Simulation summary

compound & system & functional & remark & net growth per cycle of molybdenum at a deposition temperature of 300 °C [atoms/nm²] \\
\hline
thermal atomic layer deposition of Mo on Mo(321) from MoO$_{2}$I$_{2}$ and H$_{2}$, with MoO$_{2}$I$_{2}$ dosed first & doses: 10 Pa for 2 s then 100 Pa for 10 s, with 5 s purges & a mean-field microkinetic model on rev-vdW-DF2 (worse than guessing on published processes) & this model missed its lab check; every site acts as a step edge in the model; saturation is unsure, as dense layers rebuild the surface; no growth of Mo, with solid MoO2 favoured; that may be false, as this functional puts deposition too far uphill; the precursor alone deposits more if its residues can form a compound & 0.0059 \\